Computed values

With PBEsol, we obtain for In₄SbAs₃ (space group P4̄3m, No. 215) a cell volume per atom of 29.8 Å³/atom. Calculations on the (100) surface of GaAl6 (space group C2/m) (14.1 Å film) with LDA yield a D(E) averaged from about 0.2 eV below to about 0.2 eV above E_F of 0.428 states/eV per atom. Calculations on Va(Ge)[0] in hexagonal GST124 (28 atoms per supercell) with PBE yield a mean outward displacement of first-shell atoms from the defect site of -0.054 Å and a maximum atomic displacement in the host lattice of 0.469 Å. Calculations on Zr₃Hf₃N₈ (space group R3̄m, No. 166) with PET-OMat-S (machine-learned potential) yield a modulus of rigidity (Hill average) of 72.16 GPa, a Hill-averaged Young's modulus of 193.2 GPa, a maximum zone-centre phonon frequency ω_max of the modelled cell of 772.3 1/cm, a mixing energy relative to Hf₃N₄ and Zr₃N₄ in the Fd3̄m structure of -10.34 meV/atom, a Hill-averaged Poisson ratio of 0.339 and a polycrystalline longitudinal sound velocity of 6.048 km/s. Calculations on GaAl₃P₄ (space group P4̄3m, No. 215) with PET-OMAD-S+D3(BJ) (machine-learned potential) yield an E_form of -0.47 eV/atom. Calculations on an isolated sheet of PbGeSi₆C₆Sn₂ (space group Pm, No. 6) (thickness of 2 layers) with rVV10 (remark: doubtful) yield a workfunction of 3.91 eV. With HSE06, we obtain for a (010)-oriented surface of In₃PAsSb (space group Imm2, No. 44) (film 4.4 angstroms in thickness) a calculated direct gap E_g,dir of 1.703 eV. Calculations on In(Ge) (site 2 of 2) in GeSi₇ (space group Pm, No. 6) (1 out of 4) with PBEsol (remark: doubtful) yield a ΔE_sub of 1.25 eV. Calculations on PbCdSSe (space group I4̄m2, No. 119) with PBEsol yield a calculated band gap of 0.00 eV. With rSCAN, we obtain for marcasite iron ditelluride (space group Pnnm, No. 58) (remark: doubtful: it includes the strain energy of another functional's geometry) an E_form of -0.08 eV/atom. As measured, it has a formation enthalpy of -17.2 kcal/mol (298 K). Calculations on RuTiSr₂O₆ (space group P4/mmm, No. 123) with PBE yield a D(E) averaged from about 0.4 eV below to about 0.4 eV above E_F of 0.377 states/eV per atom. With PET-OMat-S+D3(BJ) (machine-learned potential), we obtain for Hf2SSe3 (space group C2/m) a cell volume per atom of 23.7 Å³/atom. With PBE, we obtain for the (110) surface of NiSi2 (space group Fm-3m) (3.8 Å film) a D(E) averaged from about 0.2 eV below to about 0.2 eV above E_F of 0.311 states/eV per atom. With RPBE, we obtain for the (001) surface of rock-salt YN (space group Fm-3m) (9.7 Å film) an IP of 2.96 eV. With PBEsol, we obtain for a (112̄0)-oriented surface of Al₂AsSb (space group P3m1, No. 156) (film 6.3 angstroms in thickness) an IP of 5.02 eV. Calculations on a (110)-oriented surface of SiO₂ (silicon dioxide) (space group I4̄, No. 82) (film 12.5 angstroms in thickness) with PBE yield an EA of 4.33 eV. When SiO2 (phase not stated) is measured, the electron affinity is 0.9 eV. With r²SCAN, we obtain for Cd(Cu) in TlCu₂Te₂ (space group I4/mmm, No. 139) (1 out of 10) a D(E) averaged from about 0.4 eV below to about 0.4 eV above E_F of 0.351 states/eV per atom. Calculations on a (010)-oriented surface of Sc₂GeHfO₇ (space group Cm, No. 8) (film 4.4 angstroms in thickness) with HSEsol yield a calculated band gap of 4.95 eV. With PBE, we obtain for S substituting for N (next to 3 Al and 1 Ga) in Ga2AlN3 (space group P3m1) (1 in 12) a ΔE_sub of 2.49 eV. With r²SCAN, we obtain for the (110) surface of SrZn2Ag (space group P4/mmm) (12.1 Å film) a workfunction of 2.92 eV. With PBE, we obtain for InScSiGeO₇ (space group P1, No. 1) a Si–neighbour distance averaged over the 4 closest atoms of 1.651 Å. With PBE+D3(BJ), we obtain for Va(S)[0] (site 3 of 4) in ZrHfS₄ (space group P3̄m1, No. 164) (36 atoms per supercell) a mean outward displacement of first-shell atoms from the defect site of 0.310 Å and a maximum atomic displacement in the host lattice of 0.330 Å. Calculations on Cr(W) in WTaS₄ (space group P6̄m2, No. 187) (1 out of 4) with PBE+D3(BJ) (remark: doubtful) yield a ΔE_sub of 0.74 eV. With PW91, we obtain for In(Sn) (site 2 of 2) in SnNiCuAg (space group Pmm2, No. 25) (with 25% indium) a D(E) averaged from about 0.4 eV below to about 0.4 eV above E_F of 0.437 states/eV per atom.